DFT (LDA) run on CuSc5S8 (F-43m), neutral vacancy on the scandium sublattice (6-fold site), 28-atom supercell, referenced to the pure elements (remark: doubtful: it includes the strain energy of another functional's geometry) finished: defect formation energy = 8.3 eV
DFT (r2SCAN) run on In2Al3N5 (C2), neutral N vacancy (next to 2 Al and 2 In), 30-atom cell, from the pure elements finished: defect formation energy = 3.8 eV
MACE-MPA-0 (machine-learned potential) run on AuPd14Mn (P4/mmm), neutral gold-on-palladium antisite defect (site 3 of 5), 32-atom supercell, referenced to the pure elements finished: defect formation energy = -0.1 eV
DFT (r2SCAN) run on AlWNb2C2 (P6_3mc), neutral tungsten-on-aluminum antisite defect, 48-atom supercell, referenced to the pure elements finished: defect formation energy = 1.9 eV